First-principles data

compound & space group & system & theory & remark & result \\
\hline
CaFePN & P4/nmm & (100) surface, 3.6 Å film & vdW-DF-cx & - & calculated band gap 0.00 eV \\
Zr4AuN3 & P63/mmc & neutral N vacancy (site 2 of 2), 48-atom cell & HSE & - & mean density of states in a window of roughly ±0.4 eV centred on E$_{F}$ 0.351 states/eV per atom \\
NbV$_{2}$Ga$_{2}$ & P4/mbm, #127 & Ti$_{V}$ center, 1 out of 12 & GGA-PBEsol & - & unit cell dimension a 6.766 Å; unit-cell parameter c 3.216 Å; average distance from the impurity site to the 6 nearest atoms 2.604 Å; change in cell volume per atom 0.718 % \\
RuCu$_{2}$Al$_{3}$ & P4/mmm, #123 & V$_{Ru}^{0}$ center, 24-atom simulation cell, with respect to the elemental phases & vdW-DF3-opt2 & doubtful: it includes the strain energy of another functional's geometry & defect formation energy 1.91 eV \\
ordered Hg$_{0.75}$Zn$_{0.25}$Te(11$\bar{2}$0) surface & R3m, #160 & 9.1-Å-thick slab & GGA-PBEsol & - & ionization potential 4.98 eV \\
Y$_{3}$Ir$_{2}$NiAl$_{3}$ & P31m, #157 & V$_{Ir}^{0}$ center, 27 atoms/cell & vdW-DF-cx & - & mean density of states in a window of roughly ±0.4 eV centred on E$_{F}$ 0.656 states/eV per atom \\
Zr$_{3}$GeS$_{2}$Se$_{6}$ & P1, #1 & - & LDA (VWN) & - & mean density of states in a window of roughly ±0.4 eV centred on E$_{F}$ 0.347 states/eV per atom \\
TiCuSb(001) surface & I4/mmm, #139 & 20.1-Å-thick slab & vdW-DF2 & - & surface formation energy 0.48 J m⁻² \\
AuSn$_{4}$ & - & thin film exposing the (001) face, thickness of about 10 Å, with substitution of the outermost Sn by Sb & r²SCAN & - & work function Φ 4.30 eV \\
Zr$_{2}$VAuN & P4/mmm, #123 & - & LDA & doubtful: it includes the strain energy of another functional's geometry & formation energy -1.08 eV atom⁻¹ \\
ordered Sn$_{0.1}$Ge$_{0.3}$Si$_{0.6}$ & Cm, #8 & V$_{Si}^{0}$ center (site 6 of 6), 30 atoms/cell & HSE & doubtful: the moment doesn't fit the electron count, so bands are partly filled on this k-mesh & calculated energy separation between the highest filled and lowest empty states 0.000 eV; net μ$_{spin}$ per cell 1 μB; maximum site-projected spin moment 0.119 μB \\
ordered In$_{0.2}$Ga$_{0.2}$Al$_{0.6}$Sb & R3m, no. 160 & - & r²SCAN & - & hole eff. mass (directional harmonic avg.) 0.153 m₀ \\